| crystal | symmetry | system | method | remark | result |
|---|---|---|---|---|---|
| amorphous SiO2 with one OH group to six Si (modelled as Si36O75H6) | - | reaction Si-O + HBr → Si-Br + H-O of one molecule with one Si-O bond, at one 1.61 Å bond picked as typical, with the attacked Si bonded to 4 O, and the leaving O to 2 Si at an angle of 156° to the bond | PBE0-D3(BJ) on r²SCAN+rVV10 geometries | the same calculation in r2SCAN+rVV10 missed its lab check on reaction energies; the glass is a bond-switching model | energy change on reaction, starting from the free gas and the gas-free glass (negative when favoured) 1.00 eV |
| GaAs | - | W-for-Ga substitution, charge state q = 0, spin S = 1/2, defect density 1×10²⁰ cm⁻³ | r²SCAN + T-matrix and Boltzmann transport | this method missed its lab check; leaves out scattering by the defect's spin or reorientation; rough, as the forces aren't linear in the displacement; the force constants are rough; sensitive to a small gap between the defect's levels | reduction in lattice thermal conductivity at room temperature 40 %; excess thermal resistivity at room temperature 16 m K/kW |
| (0001) face of beta-Si₃N₄ covered with 6.0 OH and 6.0 NH per nm² | - | ordered monolayer of the aminosilane C15H36N2Si (O-H* + R-SiMe2(NMe2) → O-SiMe2R* + HNMe2, R = 11-aminoundecyl), coverage 2 molecules nm⁻², 1 per surface cell | rev-vdW-DF2 | this kind of calculation missed its lab check; such changes were mostly too negative | coating-induced vacuum level shift without band bending -0.61 eV |
| O-covered Ir(111) (0.25 ML, fcc sites, 2×2) | - | C atom (in CO; bonded to O, and to O of the surface) of reacted Cr(CO)6 (split into C4CrO4 (on Ir), CO2 (with O from the slab, with no bond to the surface) and CO (on Ir)), 0.98 nm⁻² coverage | r²SCAN ΔSCF on r²SCAN+rVV10 geometries | not checked against measurements; other products may be lower | C 1s CLS with the bare substrate's work function added, vs. gaseous Cr(CO)₆ (C site bonded to O and Cr) 1.27 eV; initial-state part of the C 1s shift (relative to C bonded to O and Cr in gaseous Cr(CO)6, after adding the adsorbate-free surface's work function) 1.87 eV; final-state (screening) part of the C 1s shift (relative to C bonded to O and Cr in gaseous Cr(CO)6, after adding the adsorbate-free surface's work function) -0.60 eV |
| ordered Hf₀.₅Zr₀.₅O₂ | Pc | defect pair of a La-for-Zr substitution and an interstitial H atom, polar orthorhombic phase, Hf and Zr in alternate (001) planes, charge -1, spin 1/2, about C1 symmetry, nucleus: Hf with 7 O at 2.04 to 2.25 Å, 3.46 Å from the atom with the most spin | DD-PBE0 on HSE06 geometries | this charge is never the stable one | Voronoi atomic spin population ρ 0.009 electrons |
| polar orthorhombic (Pca21) ZrO₂ with Sc on 6.25% of the cation sites and W on 3.12% of the cation sites | - | σ = 0, Zr₂₉Sc₂WO₆₄ SQS (one configuration), monodomain, direction 1 = longest axis, direction 3 = +P defined from the fluorite structure | PBEsol | not checked against measurements | piezo coefficient d33 -2.6 pm/V; piezo coefficient d31 -3.7 pm/V; piezo coefficient d32 -2.9 pm/V; piezo coefficient d15 -3.9 pm/V; piezo coefficient d24 9.5 pm/V; film piezoelectric modulus d33,f under substrate clamping, along c -4.64 pm/V |
| CoSi | P2₁3 | free-standing 1.75 nm thick (100) film, thickness: 32 atomic layers, both terminations: Co/Si, cut 0.87 Å above the next Co/Si layer, top-face adsorbate: H (ordered, 5.2 atoms/nm²), T: 300 K, current: in-plane <100> axis of lower conductance | PBEsol on rescaled r²SCAN geometries | not checked against measurements; functionals differ widely on its moments | ballistic conductance per unit width for a Fermi level shift of -0.2 eV 5.43 G₀/nm; ballistic conductance per unit width for a Fermi level shift of -0.1 eV 4.03 G₀/nm; ballistic conductance per unit width for a Fermi level shift of +0.1 eV 4.07 G₀/nm; ballistic conductance per unit width for a Fermi level shift of +0.2 eV 3.79 G₀/nm |
| CH₃CH₂CH₃(ads) on CoSi₂(110) with Co/Si termination | - | - | detailed balance with unit sticking on optB88-vdW//rev-vdW-DF2 | the same calculation in rev-vdW-DF2 missed its lab check on binding energies | log₁₀ of the desorption rate coefficient in s⁻¹ at 200 °C 10.8; log₁₀ of the desorption rate coefficient in s⁻¹ at 300 °C 11.5; log₁₀ of the desorption rate coefficient in s⁻¹ at 400 °C 12.0 |
| isolated H adatom on Zr(0001) | - | - | transition-state theory on RPBE with PBEsol's prefactor | the same calculation in r2SCAN+rVV10 missed its lab check on barriers; the program warned about an electronic state; the slab's magnetism may be an artefact | hopping rate per path in the easiest direction at 25 °C 6.1e+08 s⁻¹; hopping rate per path in the easiest direction at 100 °C 4.7e+09 s⁻¹; hopping rate per path in the easiest direction at 250 °C 5.1e+10 s⁻¹; hopping rate per path in the easiest direction at 400 °C 1.9e+11 s⁻¹ |
| HfO2 | Pca21 | F on O's site next to Sc on Hf's site, charge +1, spin 1/2, on the O site with 3 Hf at a mean 2.10 Å, about C1 symmetry, nucleus: O with 4 Hf at 2.14 to 2.24 Å, 2.69 Å from the atom with the most spin | r²SCAN on HSE06 geometries | a lower, rearranged state exists; the electron may be partly the host's own | ¹⁷O quadrupole coupling constant -1.79 MHz; Voronoi atomic spin population ρ 0.023 electrons |
| gaseous InEt2Cl | - | name: chlorodiethylindium | binary-encounter-Bethe (BEB) theory on G0W0 levels//ωB97X-D3(BJ) | not checked against measurements | total electron-impact ionization cross section at 10 eV 0.105 Å²; total electron-impact ionization cross section at 12 eV 0.940 Å²; total electron-impact ionization cross section at 15 eV 3.32 Å²; total electron-impact ionization cross section at 20 eV 8.03 Å²; total electron-impact ionization cross section at 30 eV 14.5 Å²; total electron-impact ionization cross section at 50 eV 19.5 Å² |
| free-standing (100) slab of cubic (Fm-3m) ZrO₂ with 6 cation layers | - | surface loading of 1 H₂O for every 26 Å² of each face | r²SCAN+rVV10 | not checked against measurements; the film left that phase as it relaxed, and what it became depends on the search | cation interlayer distance d_1,2, counted from the surface and averaged over the two sides of the slab 2.627 angstrom; cation interlayer distance d_2,3, counted from the surface and averaged over the two sides of the slab 2.642 angstrom; cation interlayer distance d_3,4, counted from the surface and averaged over the two sides of the slab 2.638 angstrom |
| MnCl₂ in its bulk form | R-3m | etch reaction MnCl2(s) + 2 PEt3(g) → MnCl2(PEt3)2(g) | RPBE//r²SCAN+rVV10 | only r2SCAN+rVV10 has a lab check's verdict | overall reaction energy per atom removed -0.58 eV |
| 4H-SiC | P6₃mc | defect pair of a Mg-for-Si substitution and an O-for-C substitution, 4H polytype, charge +1, spin 1/2, on the hexagonal site of C and the quasi-cubic site of Si, about C1 symmetry, nucleus: C with 4 Si at 1.88 to 1.90 Å, 2.89 Å from the atom with the most spin, the lower in isotropic coupling's size of 2 such | PBEsol on HSE06 geometries | - | isotropic ¹³C hyperfine coupling constant 8.32 MHz; anisotropic ¹³C HFC A_aniso (A∥ = A_iso + 2A_aniso) 5.86 MHz; Voronoi atomic spin population ρ 0.055 electrons |
| alpha-Al2O3 | R-3c | C on Al's site next to Mg on Al's site, charge -1, spin 1/2, about C1 symmetry, nucleus: Mg with 6 O at 1.94 to 2.10 Å, part of the defect, 2.96 Å from the atom with the most spin | HSE06 | the isotropic part lacks core polarization | A_iso(²⁵Mg) -0.51 MHz; b(²⁵Mg) = (A∥ − a)/2 -0.18 MHz |
| subsurface interstitial N under the Cu(111) surface | - | the most weakly bound atom of an adsorbed layer of 5.9 N atoms/nm² (3 per cell), with the others left on the surface, most stable site 2.15 to 4.3 Å deep | rev-vdW-DF2 | this method missed its lab check on pure metals; this atom moved to a lower site on the surface, so it may no longer be the most weakly bound; a whole plane shifted sideways, so it may depend on the slab's size; reference state: metastable, as a structure with two adatoms bonded lies lower | ΔE vs. N(ads) 0.45 eV |